## ordered Sc1.5In0.5N (P63/mmc, #194)
r2SCAN results
enthalpy of formation: -1.64 eV/atom

## sodium closo-dodecaborate (Na2B12H12) (P21/c, #14)
r2SCAN results
largest ω_LO among the polar modes: 2593 cm-1